DFT results

[AM05] (010) monoclinic AgZnGaTe3 surface (space group Cm), film thickness 4.3 Å: electron affinity = 3.04 eV
[r2SCAN meta-GGA] (100) tetragonal BaMoFeP2 surface (space group I-4m2), film thickness 7.7 Å: density of electronic states g(E) within roughly 0.2 eV on either side of the Fermi level = 0.535 states/eV per atom, spin polarization near EF = -29.10 %, maximum atom-resolved spin moment = 2.486 μ_B
[r2SCAN meta-GGA] V3W3N4 (space group P4mm), (110) surface, 6.1 Å film: density of electronic states g(E) within roughly 0.2 eV on either side of the Fermi level = 0.592 states/eV per atom
[DFT-LDA] (001) monoclinic Zr5S2 surface (space group C2/c), film thickness 6.4 Å: WF = 3.84 eV